rVV10 gives a (101) slab of Ag2Cu3 (about 8 Å thick) a work function Φ of 4.64 eV.
HSE12s gives AuBiNi [F-43m] a DOS within ~0.4 eV of EF of 0.345 states/eV per atom.
r²SCAN+SOC predicts that Ge substituting for Si in CaRh2Si2 [I4/mmm] (1 in 10) has a substitution energy of 0.43 eV.
WC predicts that Ba3Ga2Pd2 [Immm] has a calculated Eg of 0.00 eV.
DFT-r2SCAN predicts that V substituting for Ta in a sheet of Ta2CS2 (1 in 14) has a DOS within ~0.4 eV of EF of 0.261 states/eV per atom.
DFT-r2SCAN gives Sn2Ta (0001) [P6_222] (9.8 Å film) a DOS within ~0.2 eV of EF of 0.913 states/eV per atom.
DFT-r2SCAN gives the (001) surface of YCoAl2 [Cmcm] (3.5 Å film) a γ_surf of 1.76 J/m^2.
DFT-PBEsol gives AcNaPb2SSe3 [Imm2] a harmonic average of the effective mass of holes over crystal directions of 0.271 m_0 and a mixing enthalpy with respect to I-4m2 NaAcPb2S4 and I-4m2 NaAcPb2Se4 of 0.467 meV/atom.